Simulation summary

Within PET-OMAD-S (machine-learned potential), the neutral Pd_Pt defect (site 2 of 2) in PdPt3S4 (space group #69) (24-atom cell, from the pure elements) is found to have a defect formation energy of 0.10 eV.
Within DFT-PBEsol, a neutral Ge vacancy in Si2CGe (space group P-4m2) (32-atom cell, from the pure elements) (remark: doubtful) is found to have a defect formation energy of -0.17 eV.
Within DFT-PBE, the neutral Va_Al defect in AlP (space group #44) (under -1% of biaxial strain in the (110) plane, 32-atom cell, Al-rich) (remark: doubtful: it includes the strain energy of another functional's geometry) is found to have a defect formation energy of 5.04 eV.
Within DFT-r2SCAN, the neutral Va_W defect (4-fold site) in ordered Cd0.5Zn0.5WO4 (space group #3) (24-atom cell, from the pure elements) (remark: doubtful: it includes the strain energy of another functional's geometry) is found to have a defect formation energy of 12.60 eV.
The neutral Va_Ta defect in TaWTe4 (space group #187) (24-atom cell, from the pure elements) was studied in PET-OMat-S (machine-learned potential) (remark: doubtful: it includes the strain energy of another functional's geometry), where its defect formation energy equals 2.27 eV.
Within PBE+D4, the neutral Va_Hg defect in ordered Zn0.5Hg0.5S0.5Te0.5 (space group #156) (36-atom cell, from the pure elements) (remark: doubtful: it includes the strain energy of another functional's geometry) is found to have a defect formation energy of 1.85 eV.
The neutral Ge_Si defect (site 3 of 3) in ordered Ge0.375Si0.625 (space group #15) (32-atom cell, Si-rich) was studied in DFT-PBEsol (remark: doubtful: it includes the strain energy of another functional's geometry), where its defect formation energy equals -0.07 eV.
Within DFT-PBEsol, the neutral Te_Se defect (site 2 of 2) in Zn3SeTe2 (space group #156) (36-atom cell, from the pure elements) is found to have a defect formation energy of 0.42 eV.
Within DFT-PBEsol, the neutral Va_Zr defect in cubic ZrN (54-atom cell, N-rich) is found to have a defect formation energy of -0.39 eV.
The neutral O_i defect in HfZrCN (space group #160) (28-atom cell, from the pure elements) was studied in DFT-PBEsol (remark: doubtful: it includes the strain energy of another functional's geometry), where its defect formation energy equals -0.84 eV.
The neutral Se_Pb defect in ordered PbS0.5Se0.5 (space group #166) (28-atom cell, from the pure elements) was studied in DFT-PBE, where its defect formation energy equals 2.22 eV.
Within DFT-PBE, a neutral Ti vacancy (site 2 of 2) in HfTiN2 (space group P2/m) (24-atom cell, from the pure elements) is found to have a defect formation energy of 2.26 eV.